The (111) surface of La2SnBi (space group Cmcm) was studied in RPBE, where its adsorption energy of whole N2 in RPBE equals -0.48 eV.

The (11-21) surface of ZrSn2 (space group P6222) was studied in RPBE, where its adsorption energy of whole N2 in RPBE equals -0.69 eV.

The (001) surface of Ce4FeCo3Si4 (space group P-42m) was studied in RPBE, where its adsorption energy of whole N2 in RPBE equals -0.61 eV.